{"formula": "LaNi2Al5", "sg": "Immm", "xc": "DFT-r2SCAN", "plasma energy ħω_p [eV]": 4.9, "⟨v_F²⟩^(1/2) [×10⁶ m/s]": 0.71, "DOS at EF summed over both spin channels [per eV per atom]": 0.31, "EPC constant λ": 0.25, "transport electron-phonon coupling constant": 0.24, "phonon energy at which the cumulative transport electron-phonon coupling reaches half its total [meV]": 22}